DFT results

We ran DFT-HSE06 on indium at the copper position in L12 AuCu₃ (dopant: In, 8.33%) and found that its electronic density of states near the Fermi level (within about 0.4 eV) is 0.253 states/eV per atom.

We ran vdW-DF3-opt2 on a neutral tantalum antisite on the nickel site in TaNiGe (#189) (supercell size: 27 atoms) and found that its electronic density of states near the Fermi level (within about 0.4 eV) is 0.591 states/eV per atom.

When chlorine at the oxygen position (4-fold site) in CaIrO₃ (#63) (sublattice concentration 1/18) is calculated with DFT-r2SCAN, the electronic density of states near the Fermi level (within about 0.4 eV) is 0.512 states/eV per atom.

We ran DFT-r2SCAN on La₃Ni₂N₃Sb₂ (#139) and found that its electronic density of states near the Fermi level (within about 0.4 eV) is 0.271 states/eV per atom.

We ran DFT-HSE06 on HfPd₈Al₂ (#71) and found that its electronic density of states near the Fermi level (within about 0.4 eV) is 0.260 states/eV per atom.

We ran optB86b-vdW on a neutral interstitial oxygen atom in Fe₃Ni₂₀B₆ (#225) (supercell size: 29 atoms) and found that its electronic density of states near the Fermi level (within about 0.4 eV) is 0.838 states/eV per atom, its spin polarization near the Fermi level is -14.27 %, its M_tot per cell is 11.04 μB and its maximum local spin moment is 2.833 μB.

When copper at the nickel position (12-fold site) in ZrNi₁₂ (#12) (sublattice concentration 1/24) is calculated with DFT-r2SCAN, the electronic density of states near the Fermi level (within about 0.4 eV) is 1.174 states/eV per atom, the spin polarization near the Fermi level is -62.12 %, the M_tot per cell is 11.07 μB and the maximum local spin moment is 0.605 μB.

When N substituting for C in Mo2PtC (P-3m1) (1 in 9) is calculated with r2SCAN+SOC, the electronic density of states near the Fermi level (within about 0.4 eV) is 0.667 states/eV per atom.

We ran DFT-HSE06 on In substituting for Sc in Sc2TiSnN (P4/mmm) (1 in 12) and found that its electronic density of states near the Fermi level (within about 0.4 eV) is 0.628 states/eV per atom.

When a neutral tellurium self-interstitial in ordered Hf₀.₅Zr₀.₅TaTe₄ (#164) (supercell size: 36 atoms) is calculated with rVV10 (remark: doubtful: the cells may differ in a second way, such as a distortion that only some of them made, so their differences needn't come from the stated change), the electronic density of states near the Fermi level (within about 0.4 eV) is 0.471 states/eV per atom.

When Sn substituting for In (site 6 of 6) in IrIn6Se2S (P1) (16.7% Sn) is calculated with DFT-HSE06 (remark: doubtful: the average over energy may be far from the value at the Fermi level itself, and can even change the other way), the electronic density of states near the Fermi level (within about 0.4 eV) is 0.092 states/eV per atom.

When a neutral tantalum monovacancy (site 2 of 3) in Ta₃NbC (#2) (supercell size: 30 atoms) is calculated with vdW-DF3-opt2, the electronic density of states near the Fermi level (within about 0.4 eV) is 0.738 states/eV per atom.

When Ga substituting for Al (site 1 of 5) in MgLa2Al7 (P-4m2) (1 in 28) is calculated with DFT-PBEsol, the electronic density of states near the Fermi level (within about 0.4 eV) is 0.463 states/eV per atom.

When a neutral selenium monovacancy in Ba₂TaS₂Se₂ (#139) (supercell size: 35 atoms) is calculated with r2SCAN+rVV10, the electronic density of states near the Fermi level (within about 0.4 eV) is 0.406 states/eV per atom.

We ran TM on AgAl₅ (#164) and found that its electronic density of states near the Fermi level (within about 0.4 eV) is 0.382 states/eV per atom.

When Al₄Zr₂C₅ (#166) is calculated with MS-PBEl, the electronic density of states near the Fermi level (within about 0.4 eV) is 0.157 states/eV per atom.

When tin at the aluminum position (11-fold site) in delta-Al₃Ni₂ (#164) (sublattice concentration 1/18) is calculated with DFT (LDA), the electronic density of states near the Fermi level (within about 0.4 eV) is 0.275 states/eV per atom.

When YPdGa₂Al₄ (#123) is calculated with HSE12s, the electronic density of states near the Fermi level (within about 0.4 eV) is 0.177 states/eV per atom.

When Mg₂Pd₈Zn (#65) is calculated with OFR2, the electronic density of states near the Fermi level (within about 0.4 eV) is 0.742 states/eV per atom.

When TaMo₃Se₈ (#25) is calculated with r2SCAN+D3(BJ), the electronic density of states near the Fermi level (within about 0.4 eV) is 0.293 states/eV per atom.

We ran DFT-r2SCAN on a neutral palladium antisite on the scandium site in ScPdZn₄ (#216) (supercell size: 24 atoms) (remark: doubtful) and found that its electronic density of states near the Fermi level (within about 0.4 eV) is 0.402 states/eV per atom.

When cubic Laves phase TaCr₂ is calculated with rSCAN, the electronic density of states near the Fermi level (within about 0.4 eV) is 0.953 states/eV per atom.

We ran r2SCAN+rVV10 on BaNi₄Au₈ (#139) and found that its electronic density of states near the Fermi level (within about 0.4 eV) is 0.773 states/eV per atom.

We ran DFT-HSE06 on HfZr₃NbN₅ (#8) and found that its electronic density of states near the Fermi level (within about 0.4 eV) is 0.274 states/eV per atom.